ωB97M-V//r²SCAN+rVV10 run on hydroxylated monoclinic HfO2(-111) with 2.3 terminal and 2.3 bridging OH/nm², reaction O-H* + Hf(MeCp)2Me(OMe) → O-Hf(MeCp)2(OMe)* + CH4 (first ligand exchange), 1.31 nm² cell (remark: r2SCAN+rVV10 missed its lab check on barriers; a higher saddle may lie on the way; other bonds change too) finished: transition-state energy relative to the adsorbed state = 0.71 eV, ΔE_TS with reactants at infinite separation as reference = -0.97 eV, barrier for the back reaction of the adsorbed products = 2.28 eV, overall reaction barrier, maximum energy rise from any state to a subsequent state, including product desorption = 0.71 eV
ωB97M-V//r²SCAN+rVV10 run on α-cristobalite SiO2(101) with 4.9 single silanols per nm², reaction O-TaCl4* + GeH4 → O-TaHCl3* + GeH3Cl (ligand swap with a co-reactant; following O-H* + TaCl5 → O-TaCl4* + HCl; the grafted Ta is bonded to one O and one OH of the surface), 1.63 nm² cell (remark: not checked against measurements) finished: transition-state energy relative to the adsorbed state = 1.10 eV, ΔE_TS with reactants at infinite separation as reference = 0.79 eV, barrier for the back reaction of the adsorbed products = 0.47 eV, overall reaction barrier, maximum energy rise from any state to a subsequent state, including product desorption = 1.14 eV
ωB97M-V//r²SCAN+rVV10 with a CCSD(T) cluster correction run on Si(100)-(2×1), with one H on each dimer atom, reaction Si-H* + AlCl3 → Si-AlCl2* + HCl (ligand exchange on a hydrogen-ended surface), 1.18 nm² cell (remark: not checked against measurements) finished: transition-state energy relative to the adsorbed state = 1.72 eV, ΔE_TS with reactants at infinite separation as reference = 0.97 eV, barrier for the back reaction of the adsorbed products = 0.50 eV, overall reaction barrier, maximum energy rise from any state to a subsequent state, including product desorption = 1.72 eV
rev-vdW-DF2//r²SCAN+rVV10 run on clean Cu(111) surface, reaction nPrCOOH → C4H7O2* + H* (by O-H scission; nPrCOOH = butanoic acid), 0.88 nm² cell (remark: r2SCAN+rVV10 missed its lab check on barriers) finished: ΔE‡ (from the adsorbed state) = 0.73 eV, ΔE‡ relative to the separated reactants = 0.14 eV